Calculated properties

Task: estimate the r2SCAN meta-GGA result for the Sn2SSe (11-20) surface in R-3m (8.3 Å slab) (remark: doubtful: it includes the strain energy of another functional's geometry).
Answer: surface energy 0.10 J/m²

In experiments on bulk ZnTe (F-43m), the band gap is 2.3 eV (bulk).
Task: estimate the HSE06@PBE result for the sphalerite ZnTe (110) surface (8.7 Å slab).
Answer: computed band gap 2.62 eV

Q: What does r2SCAN meta-GGA give for the (10-10) surface of Nb2AlC MAX phase in P63/mmc (13.4 Å film)?
A: The E_vac − EF is 4.06 eV.

Q: What does r2SCAN meta-GGA give for the SnPbSSe (11-20) surface in R3m (8.5 Å slab) (remark: doubtful: it includes the strain energy of another functional's geometry)?
A: The surface energy is 0.21 J/m².